| formula | symmetry | case | method | result | experimental value |
|---|---|---|---|---|---|
| sederholmite (nickel selenide) | - | P = 3 GPa | PET-OMat-S (machine-learned potential) | lowest optical phonon at the zone centre (negative if imaginary) 108.9 cm⁻¹ | - |
| rhombohedral ordered Si$_{0.5}$Ge$_{0.5}$ | R$\bar{3}$m | (10$\bar{1}$0) biaxial strain, ε = +2% | DFT-PBE | lowest optical phonon at the zone centre (negative if imaginary) 87.64 cm⁻¹ | - |
| trigonal PdPtRb$_{4}$C$_{4}$ | P$\bar{3}$m1 | (0001) biaxial strain, ε = -1.5% | DFT-PBEsol | lowest optical phonon at the zone centre (negative if imaginary) 38.89 cm⁻¹ | - |
| stishovite (silica) | P4$_{2}$/mnm | uniaxial strain ε = +1.5% along [110] | DFT-PBEsol | lowest optical phonon at the zone centre (negative if imaginary) 219.9 cm⁻¹; mean electronic relative permittivity 3.475 | unstrained SiO2 (amorphous): electronic permittivity 2.13 (293 K, square of refractive index) |
| orthorhombic ordered GaP$_{0.75}$As$_{0.25}$ | Amm2 | - | DFT-PBEsol | lowest optical phonon at the zone centre (negative if imaginary) 65.69 cm⁻¹ | - |
| monoclinic SnPdAg$_{2}$ | Pm | - | SevenNet-l3i5 (machine-learned potential) | lowest optical phonon at the zone centre (negative if imaginary) 44.65 cm⁻¹ | - |
| cubic ordered CsI$_{0.5}$Br$_{0.5}$ | Fm$\bar{3}$m | (001) biaxial strain, ε = -1.6% | DFT-PBE | lowest optical phonon at the zone centre (negative if imaginary) 48.57 cm⁻¹ | - |
| orthorhombic ordered Sn$_{0.125}$Si$_{0.875}$ | Amm2 | (001) biaxial strain, ε = +2% | DFT-r2SCAN | lowest optical phonon at the zone centre (negative if imaginary) 73.44 cm⁻¹ | - |
| SbNb2VO10 | Pm | - | SevenNet-0 (machine-learned potential) | lowest optical phonon at the zone centre (negative if imaginary) -525.9 cm⁻¹ | - |
| tetragonal Al$_{6}$WTi | P4/mmm | (001) biaxial strain, ε = -2.4% | DFT-r2SCAN | lowest optical phonon at the zone centre (negative if imaginary) 142.6 cm⁻¹ | - |
| trigonal HgCdSSe | P3m1 | - | Stillinger-Weber (force field) | lowest optical phonon at the zone centre (negative if imaginary) 64.78 cm⁻¹ | - |
| zinc-blende iron mononitride | F$\bar{4}$3m | +2.4% (001) biaxial strain, out-of-plane dimension fixed | PET-MAD-S 1.6 (machine-learned potential) | lowest optical phonon at the zone centre (negative if imaginary) 618.6 cm⁻¹ | - |